Computed values

- amorphous Si3N4 with 4.3 NH2 and 4.3 NH per nm², reaction C2H3O2* + H2 → AcOH + H* at a full inhibitor layer of acetic acid (bound by AcOH + NH2* → C2H3O2* + NH3; 4.3 per nm²), 1.16 nm² cell, gas at 10 Pa: transition-state theory on HSE06-D3(BJ)//r2SCAN+rVV10 (remark: r2SCAN+rVV10 missed its lab check on layers' densities and losses; its edge-sharing tetrahedra may be unusually reactive; one patch of a glass that a learned potential made; the slab has a lower form) activation energy of the reaction from the adsorbed state, from the local Arrhenius slope at 250 °C 2.00 eV, log10 of the first-order rate constant for reaction of the adsorbed species, in s⁻¹, at 250 °C -10.0, log10 of the reverse rate constant in s⁻¹ at 250 °C -3.4, −k_B d ln k_des/d(1/T) of the gaseous product at 250 °C 0.61 eV, base-10 logarithm of the product desorption rate constant in s⁻¹ at 250 °C 10.8, log10 of the reactive uptake coefficient at 250 °C -22.6
- amorphous SiO2 surface with an OH density of 4.1 nm⁻², reaction Ru(tmm)(CO)3 → Ru(tmm)(CO)2* + CO (Ru(tmm)(CO)3 = tricarbonyl(trimethylenemethane)ruthenium) at a full inhibitor layer of (tert-butyl)(dimethylamino)dimethylsilane (bound by SiMe2(tBu)(NMe2) + H* → SiC6H15* + C2H7N; 2.1 per nm²), less one molecule per cell,, 1.45 nm² cell, gas at 10 Pa: transition-state theory on rev-vdW-DF2//r2SCAN+rVV10 (remark: not checked against measurements; one patch of a glass that a learned potential made; the slab has a lower form; with estimated vibrations) activation energy of the reaction from the adsorbed state, from the local Arrhenius slope at 250 °C 1.77 eV, log10 of the first-order rate constant for reaction of the adsorbed species, in s⁻¹, at 250 °C -5.1, log10 of the reverse rate constant in s⁻¹ at 250 °C 11.0, log10 of the reactive uptake coefficient at 250 °C -18.4
- pristine W(110), reaction SiH(NMe2)3 → Si(NMe2)3* + H* (SiH(NMe2)3 = tris(dimethylamino)silane) at a full inhibitor layer of (dimethylamino)trimethylsilane (bound by SiMe3(NMe2) → SiC5H14N* + ½ H2; 2.0 per nm²), 1.48 nm² cell, gas at 10 Pa: transition-state theory on optB88-vdW//r2SCAN+rVV10 (remark: not checked against measurements; from a constrained structure, not a true saddle; with estimated vibrations) activation energy of the reaction from the adsorbed state, from the local Arrhenius slope at 250 °C 1.79 eV, log10 of the first-order rate constant for reaction of the adsorbed species, in s⁻¹, at 250 °C -7.0, log10 of the reactive uptake coefficient at 250 °C -18.1
- pristine Ru(0001), reaction HfCp2Cl2 → Hf(C5H5)2Cl* + Cl* (HfCp2Cl2 = dichlorobis(cyclopentadienyl)hafnium) at a full inhibitor layer of butanethiol (bound by BuSH → C4H9S* + ½ H2; 5.7 per nm²), 1.57 nm² cell, gas at 10 Pa: transition-state theory on rev-vdW-DF2//r2SCAN+rVV10 (remark: not checked against measurements; a surface atom is drawn up, over an unknown barrier; from a constrained structure, not a true saddle; the inhibitors move aside, over an unknown barrier; with estimated vibrations) activation energy of the reaction from the adsorbed state, from the local Arrhenius slope at 250 °C 5.88 eV, log10 of the first-order rate constant for reaction of the adsorbed species, in s⁻¹, at 250 °C -45.0, log10 of the reactive uptake coefficient at 250 °C -58.9
- pristine Cu(111), reaction AlMe3 → C3H8Al* + H* (by C-H scission; AlMe3 = trimethylaluminium), 0.88 nm² cell, gas at 10 Pa: transition-state theory on r2SCAN+rVV10 (remark: this method missed its lab check on sticking probabilities) activation energy of the reaction from the adsorbed state, from the local Arrhenius slope at 250 °C 0.86 eV, log10 of the pre-exponential factor for the reaction from the adsorbed state in s⁻¹ at 250 °C 12.5, log10 of the first-order rate constant for reaction of the adsorbed species, in s⁻¹, at 250 °C 4.2, log10 of the reverse rate constant in s⁻¹ at 250 °C 5.7, log10 of the reactive uptake coefficient at 250 °C -3.0
- amorphous Al2O3 surface with an OH density of 7.2 nm⁻², reaction O-H* + Mo(NtBu)2(NMe2)2 → O-Mo(NtBu)2(NMe2)* + HNMe2 (Mo(NtBu)2(NMe2)2 = bis(tert-butylimido)bis(dimethylamido)molybdenum) at a full inhibitor layer of bis(dimethylamino)dimethylsilane (bound by SiMe2(NMe2)2 + H* → SiC4H12N* + C2H7N; 1.8 per nm²), less one molecule per cell,, 1.11 nm² cell, gas at 10 Pa: transition-state theory on HSE06-D3(BJ)//r2SCAN+rVV10 (remark: not checked against measurements; crowded by its periodic images; from a constrained structure, not a true saddle; one patch of a glass that a learned potential made; the slab has a lower form; the top may be a constrained point on the way into the layer; with estimated vibrations) activation energy of the reaction from the adsorbed state, from the local Arrhenius slope at 250 °C 0.69 eV, log10 of the first-order rate constant for reaction of the adsorbed species, in s⁻¹, at 250 °C 5.4
- amorphous HfO2 surface with an OH density of 6.7 nm⁻², reaction O-H* + HfCp(NMe2)3 → O-Hf(C5H5)(NMe2)2* + HNMe2 (HfCp(NMe2)3 = (cyclopentadienyl)tris(dimethylamido)hafnium) at a full inhibitor layer of pivalic acid (bound by tBuCOOH + OH* → C5H9O2* + H2O; 3.3 per nm²), 1.19 nm² cell, gas at 10 Pa: transition-state theory on optB88-vdW//r2SCAN+rVV10 (remark: not checked against measurements; a surface atom is drawn up, over an unknown barrier; an unconfirmed saddle; one patch of a glass that a learned potential made; with estimated vibrations) activation energy of the reaction from the adsorbed state, from the local Arrhenius slope at 250 °C 2.51 eV, log10 of the first-order rate constant for reaction of the adsorbed species, in s⁻¹, at 250 °C -16.1, log10 of the reverse rate constant in s⁻¹ at 250 °C 7.5, log10 of the reactive uptake coefficient at 250 °C -27.3
- bare TiN(100), reaction Ru(tmm)(CO)3 → Ru(tmm)(CO)2* + CO* (Ru(tmm)(CO)3 = tricarbonyl(trimethylenemethane)ruthenium) at a full inhibitor layer of acetic acid (bound by AcOH → C2H3O2* + ½ H2; 5.6 per nm²), 1.78 nm² cell, gas at 10 Pa: transition-state theory on optB88-vdW//r2SCAN+rVV10 (remark: not checked against measurements; from a constrained structure, not a true saddle; its electronic state is in doubt; with estimated vibrations) activation energy of the reaction from the adsorbed state, from the local Arrhenius slope at 250 °C 3.34 eV, log10 of the first-order rate constant for reaction of the adsorbed species, in s⁻¹, at 250 °C -20.9, log10 of the reactive uptake coefficient at 250 °C -33.6